First-principles data

* Co(cyclo[CCHCHCHCH])Cp adsorbed on Co(0001): rev-vdW-DF2 shortest Co-Co bond length at the adsorbate/surface interface 2.40 Å, minimum adsorbate–surface C–Co distance 1.94 Å, max. Co-C bond length (adsorbate) 2.16 Å, longest C–C bond in the adsorbed species 1.48 Å
* Al/Co-terminated CoAl(110) with adsorbed Co(CO)₃(NO): rev-vdW-DF2 (remark: some starts fell apart, so it may be short-lived) shortest Co-Co bond length at the adsorbate/surface interface 2.41 Å, minimum adsorbate–surface Co–Al distance 2.60 Å, minimum adsorbate–surface C–Co distance 1.82 Å, minimum adsorbate–surface N–Co distance 1.84 Å, minimum adsorbate–surface N–Al distance 2.00 Å, minimum adsorbate–surface O–Al distance 1.98 Å